Crystal; Symmetry; System; Functional; Result
Ba2ZrTiO6; P4/mmm; +1% biaxial strain in the (100) plane; rigid-ion Morse (force field); "energy relative to the unstrained cell 2.897 meV/atom; mean in-plane stress, positive in tension 3.319 GPa"
Mn3Ni6InGa2; P-3m1; -1.2% biaxial strain in the (0001) plane; MACE-MPA-0 (machine-learned potential); "energy relative to the unstrained cell 3.457 meV/atom; mean in-plane stress, positive in tension -3.615 GPa"
2H-AlCuO2; -; (0001) plane strained biaxially by -1.2%; PET-MAD-S 1.6 (machine-learned potential); "energy relative to the unstrained cell 3.343 meV/atom; mean in-plane stress, positive in tension -4.592 GPa"
trigonal Al3NPAs; P3m1, no. 156; +1.2% uniaxial deformation along [0001]; r²SCAN+D4; "energy relative to the unstrained cell 1.681 meV/atom; uniaxial stress, positive in tension 2.593 GPa"
monoclinic Sn3Ge4Te7; C2/m, no. 12; (010) plane strained biaxially by +1.5%; r²SCAN; "energy relative to the unstrained cell 3.837 meV/atom; mean in-plane stress, positive in tension 1.376 GPa"
orthorhombic Cd3F2Br2Cl2; Fmmm, no. 69; +2% uniaxial deformation along [010]; GGA-PBEsol; "energy relative to the unstrained cell 1.320 meV/atom; uniaxial stress, positive in tension 0.733 GPa"
GeSiO4; Cmmm; -3% biaxial strain in the (001) plane; GGA-PBEsol; "energy relative to the unstrained cell 24.91 meV/atom; mean in-plane stress, positive in tension -15.88 GPa"
rhombohedral Mg3ZnSn2O8 (magnesium zinc tin oxide); R-3m, no. 166; -0.8% uniaxial deformation along [0001]; GGA-PBEsol; "energy relative to the unstrained cell 0.581 meV/atom; uniaxial stress, positive in tension -1.802 GPa"
rhombohedral TiSi3O8; R3m, no. 160; [1-100] axis strained by -4.5%, remaining dimensions unchanged; GGA-PBEsol; "energy relative to the unstrained cell -0.575 meV/atom; uniaxial stress, positive in tension -2.198 GPa"
orthorhombic Cu-Sn compound CuSn4; Ccce, no. 68; (001) plane strained biaxially by +1%; GGA-PBE; "energy relative to the unstrained cell 1.167 meV/atom; mean in-plane stress, positive in tension 0.955 GPa"
trigonal Sn2SSe3; P3m1, no. 156; (0001) plane strained biaxially by -2.25%; PBE+D3(BJ); "energy relative to the unstrained cell 10.35 meV/atom; mean in-plane stress, positive in tension -3.047 GPa"
columbite TiO2; -; -1% uniaxial deformation along [010]; Buckingham (force field); "energy relative to the unstrained cell 0.728 meV/atom; uniaxial stress, positive in tension -2.352 GPa"
monoclinic Sn2Ge3Si3; Cm, no. 8; +2.4% uniaxial deformation along [100]; PET-MAD-S 1.6 (machine-learned potential); "energy relative to the unstrained cell 4.766 meV/atom; uniaxial stress, positive in tension 2.573 GPa"
Hg3Bi2S2Cl8; C2/m; -2% biaxial strain in the (001) plane; r²SCAN+D3(BJ); "energy relative to the unstrained cell 3.888 meV/atom; mean in-plane stress, positive in tension -1.101 GPa"
Sn3Si; P-4m2; -3% biaxial strain in the (100) plane; GGA-PBE; "energy relative to the unstrained cell 16.26 meV/atom; mean in-plane stress, positive in tension -2.753 GPa"
CdZn4Se5; I-4m2; -1.2% biaxial strain in the (001) plane; Stillinger-Weber (force field); "energy relative to the unstrained cell 2.124 meV/atom; mean in-plane stress, positive in tension -1.185 GPa"